{"formula": "BaAg2Ga2", "sg": "I4/mmm", "xc": "r2SCAN", "formation energy from the elements [eV per atom]": -0.32}
{"formula": "La8P3Se4S", "sg": "R-3m", "xc": "r2SCAN+rVV10", "formation energy from the elements [eV per atom]": -2.19}
{"formula": "Sr3Pt2O6", "sg": "C2/c", "xc": "r2SCAN", "formation energy from the elements [eV per atom]": -2.05}
{"formula": "CdBeSe2", "sg": "Pmn21", "xc": "r2SCAN", "formation energy from the elements [eV per atom]": -0.80}
{"formula": "Cs2RbHg2F7", "sg": "I4/mmm", "xc": "r2SCAN", "formation energy from the elements [eV per atom]": -2.31}
{"formula": "BiScNpO6", "sg": "P-31c", "xc": "r2SCAN", "formation energy from the elements [eV per atom]": -2.76}
{"formula": "Y7C2Bi3", "sg": "Cmmm", "xc": "r2SCAN+rVV10", "formation energy from the elements [eV per atom]": -0.75}
{"formula": "PdPt5Cu4", "sg": "P4/mmm", "xc": "r2SCAN", "formation energy from the elements [eV per atom]": -0.13}